Simulation summary

crystal & space group & theory & remark & net spin moment [μB/atom] \\
\hline
Ac1 Cr1 S3 & Pnma, orthorhombic & DFT-r2SCAN & the magnetic order is undecided & 0.0 \\
Cs1 Fe2 O8 Y1 & P$\bar{3}$m1, trigonal & r2SCAN+U & - & 0.0 \\
K1 N2 Ni6 & Fd$\bar{3}$m, cubic & r2SCAN+rVV10 & - & 0.0 \\
Ga2 Li7 & P$\bar{3}$m1, trigonal & DFT-PBE & - & 0.0 \\
Rb1 S2 Y1 & P$\bar{6}$m2, hexagonal & DFT-HSE06 & - & 0.0 \\
Lu2Ru3Zn & P63/mmc & DFT-r2SCAN & - & 0.3 \\
Ag5 O6 Pb2 & P3, trigonal & DFT-r2SCAN & - & 0.1 \\
Fe4CoNi2Ir & P4/mmm & DFT-r2SCAN & - & 2.0 \\
Cl6 Lu1 Y1 & Fm$\bar{3}$m, cubic & r2SCAN0 & - & 0.0 \\
H5 Mg2 Rh1 & P4/nmm, tetragonal & r2SCAN+rVV10 & - & 0.0 \\
Cl1 F2 Mn1 & P4/mbm, tetragonal & r2SCAN+U & - & 1.0 \\
NiF3 & P6/mmm & r2SCAN+U & - & 0.2 \\